Computed values

A silicon-for-gallium substitution (SiGa) in Ga<sub>2</sub>O<sub>4</sub>Sr (space group P2<sub>1</sub>) (2a position with (x, y, z) = (0.22, 0.67, 0.72)) was studied in r2SCAN with HSE06 band edges, where its transition level above valence band (+1/0) equals 4.75 eV and its transition level below conduction band (+1/0) equals 0.06 eV.

Within r2SCAN+rVV10, BrILa (space group Cmcm) is found to have a formation energy of -1.84 eV per atom.

A native tellurium interstitial (Te<sub>i</sub>) in BeCd<sub>3</sub>Te<sub>4</sub> (space group I-42m) was studied in r2SCAN+rVV10 with HSE06 band edges, where its emission width at 300 K (electron capture at charge +1) equals 0.24 eV.

Within DFT (r2SCAN), the (100) surface plane of B19 IrW (top layer IrW, then IrW) is found to have a work function of 4.99 eV.

The (110) surface plane of B<sub>2</sub>Ir<sub>5</sub>Sc<sub>2</sub>V (space group P4/mbm) (top layer a half layer of V, then ScIr<sub>2</sub>) was studied in DFT (r2SCAN), where its work function equals 4.13 eV.

The (010) surface plane of Al<sub>2</sub>Se<sub>3</sub> (space group Cc) (top layer AlSe<sub>3</sub>, then Al, from the bulk band edges) was studied in DFT (r2SCAN), where its ionization potential equals 6.51 eV.

Within DFT (r2SCAN), the (100) surface plane of B<sub>2</sub>C<sub>2</sub>La (space group P4/mbm) (top layer La, then B and, on the other side, top layer B, then C) is found to have a mean surface energy of 2.14 J/m² and a mean tensile surface stress averaged over directions of 0.1 N/m.

LaFeB (space group P4/nmm) was studied in r2SCAN+rVV10, where its net magnetic moment equals 0.00 μB per atom.